crystal & space group & system & theory & remark & result \\
\hline
K$_4$Sr$_3$CdBi$_4$ & I-42m & - & r2SCAN & - & mass density 4.410 g/cc; average distance from each atom to its closest neighbor 3.352 Å; unit cell dimension a 7.809 Å; lattice parameter c 16.89 Å; mean separation ⟨d⟩ between strontium and its 4 closest neighbors 3.339 Å; mean separation ⟨d⟩ between cadmium and its 4 closest neighbors 3.173 Å \\
HfTa$_2$WSi$_2$ & Fmm2 & neutral silicon-on-tantalum antisite defect (Si$_{\mathrm{Ta}}$), relative to the pure elements, supercell of 36 atoms & r2SCAN & - & formation enthalpy 2.18 eV \\
CdZn$_3$S$_2$Se$_2$ & R3m & neutral selenium monovacancy (V$_{\mathrm{Se}}$) (next to 1 Cd and 3 Zn), relative to the pure elements, supercell of 32 atoms & PBEsol & - & formation enthalpy 3.31 eV \\
K$_2$BaTa$_3$O$_9$ & P-3m1 & niobium at the tantalum position (Nb$_{\mathrm{Ta}}$) (site 2 of 2), 1-in-6 replacement & HSE06 & - & D(E) averaged from about 0.4 eV below to about 0.4 eV above E$_F$ 0.128 states/eV per atom \\
LaN$_2$(010) surface & C2/c & 8.2 Å thick film & r2SCAN & - & D(E) averaged from about 0.2 eV below to about 0.2 eV above E$_F$ 0.573 states/eV per atom \\
ordered Ba$_{0.5}$Ca$_{0.5}$Te$_2$ & P4/nbm & - & SCAN0 & - & computed band gap 1.74 eV \\
ScHfP$_2$ & R-3m & - & PBEsol & - & D(E) averaged from about 0.2 eV below to about 0.2 eV above E$_F$ 0.348 states/eV per atom; average v$_F$ 6.888 10⁵ m/s \\
TeAsCl & P6$_3$mc & - & r2SCAN+rVV10 & doubtful: it includes the strain energy of another functional's geometry & formation energy per atom -0.40 eV per atom \\
Ti$_2$PdNi$_2$(100) surface & P4/mbm & 6.7 Å thick film & r2SCAN & - & specific surface energy 2.38 J m⁻² \\
In3BiTe4 & Pmmn & Zn substituting for In (site 2 of 2), 1 in 12 & HSE06 & doubtful: it includes the strain energy of another functional's geometry & energy of substitution 0.16 eV \\
Sc2Zr3Ni2 & C2/m & (110) surface, 9.3 Å film & r2SCAN & - & average distance from each atom to its closest neighbor 2.532 Å; film thickness measured between the outermost atomic centers 8.209 Å; minimum atomic pair distance r$_{min}$ 2.460 Å \\
La$_3$Zn$_2$Al & - & thin film exposing the (110) face, ~13 Å thick, outermost Al replaced by Cd & HSE06 & - & E$_{vac}$ − E$_F$ 3.10 eV \\
L21 NbRu$_2$Al & - & germanium at the aluminum position (Ge$_{\mathrm{Al}}$), 1-in-8 replacement & r2SCAN & - & energy of substitution 1.27 eV \\
Cu$_3$Sn$_2$Bi(10-10) surface & P6$_3$/mmc & 7.3 Å thick film & r2SCAN & - & specific surface energy 0.61 J m⁻² \\
HfTa$_2$Ge$_2$(100) surface & P4/mbm & 13.9 Å thick film & MACE-MPA-0 (machine-learned potential) & - & specific surface energy 1.99 J m⁻² \\
Ga5N3P2 & R3m & neutral P-on-Ga antisite (site 3 of 5), 30-atom cell & r2SCAN & - & maximum change in position of a host atom 0.437 Å \\
Ca5MgTeS5 & Cm & - & HSE06 & - & hole effective mass (harmonic mean over directions) 0.513 m_0 \\
Pt6CuSb & P4/mmm & Zn substituting for Pt (next to 4 Cu and 8 Pt), 1 in 24 & SOGGA & doubtful: it includes the strain energy of another functional's geometry & energy of substitution -0.82 eV \\
Lu$_2$PdCu & Pmc2$_1$ & - & PET-OMat-S (machine-learned potential) & - & formation energy per atom -0.65 eV per atom \\
SrCaAg(110) surface & C2/m & 16.1 Å thick film & PBEsol & - & average distance from each atom to its closest neighbor 3.070 Å; film thickness measured between the outermost atomic centers 15.14 Å; minimum atomic pair distance r$_{min}$ 2.894 Å \\
Mo$_2$Pt$_4$Ni$_3$ & C2/m & - & HISS+SOC & - & computed band gap 0.00 eV \\
InTeS$_2$(10-10) surface & R-3m & 4.4 Å thick film & PBEsol & - & average distance from each atom to its closest neighbor 2.475 Å; film thickness measured between the outermost atomic centers 4.201 Å; minimum atomic pair distance r$_{min}$ 2.386 Å \\
ScAu$_2$Zn & Fm-3m & - & PBEsol & - & D(E) averaged from about 0.4 eV below to about 0.4 eV above E$_F$ 0.466 states/eV per atom \\
AgAuLiPO4 & I-4 & - & r2SCAN & - & formation energy per atom -1.53 eV per atom \\
SrTa$_2$O$_6$ & - & thin film exposing the (010) face, slab thickness of about 8 Å, indexed in the ordered cell, Ta atoms nearest the surface replaced with Sb & optPBE-vdW & - & ionization energy 6.80 eV \\
B1 PbS & - & gold at the lead position (Au$_{\mathrm{Pb}}$), 1-in-16 replacement & rVV10 & doubtful & energy of substitution 2.05 eV \\
La$_3$Sb(111) surface & Pm-3m & 8.5 Å thick film & HISS & doubtful: it includes the strain energy of another functional's geometry & specific surface energy 0.77 J m⁻² \\
Ga$_2$Al$_6$As$_6$BiSb & Cm & - & PET-MAD-S 1.6 (machine-learned potential) & - & bulk modulus B$_0$ 61 GPa \\
TiGeO$_4$ & Cm & neutral hydrogen interstitial (H$_{\mathrm{i}}$), 36-atom supercell & r2SCAN+rVV10 & - & net μ$_{spin}$ per cell 1 Bohr magnetons; largest local spin magnetic moment μ$_{spin}$ 0.184 Bohr magnetons \\
Cu4CdHgSn2Te8 & Amm2 & - & PET-MAD-S 1.6+D3(BJ) (machine-learned potential) & - & formation energy per atom -0.21 eV per atom \\
La$_3$Tl$_4$Sn$_2$ & C2/m & - & TM & - & formation energy per atom -0.53 eV per atom \\
Pd$_3$SbO$_8$ & R-3m & - & HSE06 & - & D(E) averaged from about 0.4 eV below to about 0.4 eV above E$_F$ 0.272 states/eV per atom \\